First-principles data

When Sr on Si's site in GeSi3 in P-4m2 (an ordered alloy, on the 2g site with 2 Si + 2 Ge neighbours at a mean 2.38 Å) is calculated with HSE06, the distance from the Sr atom to its nearest neighbour, Si (charge +1) is 2.90 Å, the displacement of the Sr atom from the lattice site (charge +1) is 1.06 Å, the distance from the Sr atom to its nearest neighbour, Si (charge 0) is 2.93 Å, the displacement of the Sr atom from the lattice site (charge 0) is 1.07 Å, the distance from the Sr atom to its nearest neighbour, Ge (charge -1) is 3.00 Å and the displacement of the Sr atom from the lattice site (charge -1) is 1.04 Å.
When perovskite-type SrCeO₃ (orthorhombic Pnma, zero stress) is calculated with r2SCAN+rVV10 (remark: not checked against measurements), the share of O in the valence band edge is 0.71, the share of Ce in the valence band edge is 0.27 and the share of Ce in the conduction band edge is 1.
When the intermediate in the aqueous cleavage of the Si-Cl bond of Si(OSiH3)(OH)2-Cl (a cluster model of SiO2 with leftover Cl) by HF2⁻ (3 further explicit waters, etchant at 1 mol/L, associative path; at this point: adduct) is calculated with B3LYP-D4/C-PCM, the Si-Cl distance (bond to the leaving group) is 2.378 Å, the Si-F distance (new bond) is 1.725 Å and the angle between the new bond and the bond to the leaving group is 179 degrees.
We ran RPBE on a single Ir adatom on Ta(110) under 3% of biaxial tension (remark: the same calculation in r2SCAN+rVV10 missed its lab check on metal adatoms) and found that its adsorption energy from the free atom (negative if bound) is -7.609 eV.
When an O atom (bonded to 2 In and 2 Zn; 2.74 Å from the defect) at an O vacancy holding one H (charge -1; as H on metal; the missing O was bonded to 2 In and 1 Zn; nearest metals In at 1.6 Å, In at 1.8 Å, Zn at 2.3 Å, In at 3.2 Å and In at 3.3 Å) in amorphous InZnO_x (In/Zn = 1/1) is calculated with LAK on r2SCAN geometries (remark: such values missed their lab check; a learned potential made the glass; the structure isn't a minimum in HSE06; it may ionize in a larger cell; metals trap two of the electrons, and in HSE06 such forms are almost never as stable as charge +1), the quadrupole coupling C_Q of ¹⁷O is 1.38 MHz.
We ran r2SCAN + Boltzmann transport with a constant mean free path on Zr₂CuGe₄ in Cmcm (r²SCAN meta-GGA geometry, axes labelled b, a, c from longest to shortest) (remark: not checked against measurements) and found that its transverse orbital magnetoresistance Δρ/ρ (averaged over three axes, with field times mean free path at 100 T nm) is 3.4 %, its transverse orbital magnetoresistance Δρ/ρ (averaged over three axes, with field times mean free path at 1000 T nm) is 75 %, its longitudinal orbital magnetoresistance Δρ/ρ (averaged over three axes, with field times mean free path at 100 T nm) is 1.6 % and its longitudinal orbital magnetoresistance Δρ/ρ (averaged over three axes, with field times mean free path at 1000 T nm) is 20 %.
When the recoil ejection of O from the surface of bare monoclinic HfO2(-111) (kick along the outward normal to the O atom, which has 2 O-Hf bonds to the surface and is outermost, 1.31 nm² cell at 0 K) is calculated with r2SCAN molecular dynamics (remark: not checked against measurements; from the kinematics of one elastic head-on hit from behind, so not a sputtering threshold), the minimum He ion energy to give the threshold recoil is 16.7 eV, the minimum Ne ion energy to give the threshold recoil is 10.8 eV, the minimum Ar ion energy to give the threshold recoil is 13.1 eV, the minimum Kr ion energy to give the threshold recoil is 19.9 eV, the minimum Xe ion energy to give the threshold recoil is 27.6 eV and the minimum electron energy to give the threshold recoil is 72.8 keV.
When the reaction iPr-amd* → CH3CH(CH3)NCCH3* + CH3CH(CH3)N* on Al-terminated θ-CuAl2(001) (iPr-amd: N,N'-diisopropylacetamidinate) is calculated with harmonic transition-state theory on optB88-vdW//rev-vdW-DF2 (remark: the same calculation in rev-vdW-DF2 missed its lab check on barriers), the log10 of the forward rate constant in s⁻¹ (200 °C) is 9.9, the log10 of the forward rate constant in s⁻¹ (300 °C) is 10.3, the log10 of the forward rate constant in s⁻¹ (400 °C) is 10.6 and the log10 of the backward rate constant in s⁻¹ (300 °C, per site at unit coverages) is -0.3.
We ran LAK with a full core hole on r2SCAN geometries on an O atom (neighbours In at 2.16 Å (which has 6 O), In at 2.18 Å (6 O), In at 2.19 Å (6 O); 3.76 Å from the defect) at an O vacancy (charge 0; the missing O was bonded to 2 Ga and 1 Zn; nearest metals Zn at 1.4 Å, Ga at 1.6 Å, Ga at 2.6 Å, Ga at 3.2 Å and Zn at 3.5 Å) in a-InGaZnO₄ cooled at a rate of 3 × 10¹² K/s (remark: such values missed their lab check; a learned potential made the glass) and found that its shift of the onset of the O K-edge absorption (relative to the same atom without the defect) is -0.59 eV and its shift of the centroid of the O K-edge absorption (relative to the same atom without the defect) is -0.22 eV.
When missing O atom near the interface of amorphous Al₂O₃ with amorphous InGa₃Zn₂O₈ (within a-Al₂O₃, 3.1 Å beyond interface 2, first shell of 3 Al) is calculated with HSE06 (remark: one site in one model; one charge is only metastable; a lower structure may be missing; this method missed its lab check; includes rebonding), the mass-weighted displacement ΔQ between the charge states (+2/0) is 15.4 amu^½ Å.
When a native Al interstitial (Alᵢ) in wurtzite aluminium nitride in P6₃mc (charge +2, spin 1/2, about C3v symmetry, nucleus: Al with 4 N at 1.83 to 2.21 Å and 1 Al at 2.41 Å, 2.41 Å from the atom with the most spin, mean of 3 alike) is calculated with PBEsol on HSE06 geometries (remark: this charge is never the stable one), the quadrupole coupling eQVzz/h of ²⁷Al is 17.6 MHz and the net spin on the atom (in its Voronoi cell) is 0.044 electrons.
When Al(CH₃)₃Cl* → Al(CH₃)₂Cl* + CH₃* on Al/Co-terminated CoAl(110) is calculated with harmonic transition-state theory on optB88-vdW//rev-vdW-DF2 (remark: the same calculation in rev-vdW-DF2 missed its lab check on barriers; no saddle, as the path falls straight to the products; further bonds break past the saddle), the log10 of the forward rate constant in s⁻¹ (200 °C) is 6.3, the log10 of the forward rate constant in s⁻¹ (300 °C) is 6.9, the log10 of the forward rate constant in s⁻¹ (400 °C) is 7.4 and the log10 of the backward rate constant in s⁻¹ (300 °C, per site at unit coverages) is -0.7.
When Al-terminated L12 Al3Sc(100) under a thin melt-quenched Al2O3 layer (surface cell of 134 Å², layer of 49 atoms/nm², ensemble average over 2 samples) is calculated with r²SCAN (remark: a learned potential made the layer), the mean Al-Al bond length between added atoms and the substrate is 2.71 Å, the mean Al-O bond length between added atoms and the substrate is 1.85 Å and the mean Sc-O bond length between added atoms and the substrate is 2.29 Å.
When the Mo(CO)(N₂)⁻ + CO channel of dissociative attachment to Mo(CO)₂(N₂) in the gas phase is calculated with r2SCAN-D4//ωB97X-D3(BJ) (remark: not checked against measurements; the double hybrid and the other functionals disagree; a ground state's spin is unsure), the thermochemical threshold energy at 0 K is 0.98 eV.
We ran PBE0-D3(BJ)//ωB97X-D3(BJ) on the gas-phase dissociative ionization e⁻ + AlMe2(NCO) → AlMe(NCO) + CH3⁺ + 2 e⁻ (remark: not checked against measurements) and found that its thermochemical threshold energy at 0 K is 13.42 eV.
When Li₃Zn₂Sn₄ in P6₃/mmc (geometry optimized at the r²SCAN level) is calculated with HSE06 + Boltzmann transport with a constant mean free path (remark: not checked against measurements), the transverse orbital magnetoresistance Δρ/ρ (averaged over three axes, with field times mean free path at 100 T nm) is 3.6 %, the transverse orbital magnetoresistance Δρ/ρ (averaged over three axes, with field times mean free path at 1000 T nm) is 65 %, the longitudinal orbital magnetoresistance Δρ/ρ (averaged over three axes, with field times mean free path at 100 T nm) is 1.2 % and the longitudinal orbital magnetoresistance Δρ/ρ (averaged over three axes, with field times mean free path at 1000 T nm) is 13 %.
When wurtzite Al₀.₆₇Sc₀.₃₃N in which Ti replaces 4.17% of the cations and C replaces 4.17% of the anions (zero stress, single Al₃₀Sc₁₆Ti₂C₂N₄₆ SQS, monodomain state) is calculated with HSE06 (remark: not checked against measurements), the piezoelectric constant e33 is 2.70 C/m², the piezoelectric constant e31 is -0.72 C/m², the piezoelectric constant e15 is -0.20 C/m² and the piezoelectric constant e31,f of a clamped film is -2.55 C/m².
We ran ωB97M-V//r2SCAN+rVV10 on bis(cyclopentadienyl)dimethylhafnium adsorbed on β-Si₃N₄(0001) surface with OH and NH densities of 6.0 and 6.0 nm⁻², respectively (A = 1.50 nm² per cell) (remark: not checked against measurements; the slab has a lower form) and found that its molecular adsorption energy (negative if bound) is -0.78 eV.
We ran DD-RSH-CAM on Ag on C's site in C in Fd-3m (remark: less sure for a partly filled d or f shell) and found that its transition level above valence band (-1/-2) is 4.59 eV and its transition level below conduction band (-1/-2) is 0.97 eV.
We ran LDA on ytterbium-doped wurtzite AlN (16.7% of cation sites) (zero stress, single Al₄₀Yb₈N₄₈ SQS, lowest-energy unconstrained switching path found, 48 f.u. reversed) (remark: not checked against measurements) and found that its switching barrier is 74.9 meV per formula unit.
When the silicon–germanium neutral-atom pair in isolation (lowest-lying state found, classical elastic scattering, repulsive part of the interaction, vs. relative kinetic energy) is calculated with scalar-relativistic Hartree-Fock (remark: not checked against measurements), the momentum-transfer cross section (at 100 eV) is 3.18 Å², the momentum-transfer cross section (at 300 eV) is 1.84 Å², the momentum-transfer cross section (at 1000 eV) is 0.944 Å² and the momentum-transfer cross section (at 3000 eV) is 0.437 Å².
When α-Al₂O₃(0001) (initially bare) after replacement of 0.7 O/nm² with 2 F per O (surface area of 1.37 nm² per cell) is calculated with r2SCAN+rVV10, the shift of the vacuum level from the unmodified surface (against the potential deep in the slab) is 0.56 eV.
When the electron-attachment-induced cleavage of vapor-phase AlFBr₂ into neutral AlBr₂ and the atomic fluorine anion is calculated with PBE0-D3(BJ)//ωB97X-D3(BJ) (remark: not checked against measurements), the thermochemical threshold energy at 0 K is 3.03 eV.
We ran ωB97M-V//ωB97X-D3(BJ) on the gas-phase dissociation Ru(cod)(CO)2⁺ → Ru(cod)(CO) + CO⁺ (cod: 1,5-cyclooctadiene) (remark: not checked against measurements) and found that its dissociation energy at 0 K is 9.70 eV.